DFT results

At the rev-vdW-DF2 level, the band of the Hf-O stretch of OH bonded to Hf (mixed with the motion of the slab's own bonds; one mode per cell) at the reacting site after the step O-HfBr3* + H2O → O-HfBr2(OH)* + HBr (earlier: HfBr4 binds at O-H and loses Br as HBr) on α-cristobalite SiO2(101) surface with 4.9 single silanol groups per nm² (1.6 nm² cell) (remark: the product may have lower forms) shows an avg. bond length (stretching bonds) of 1.917 Å.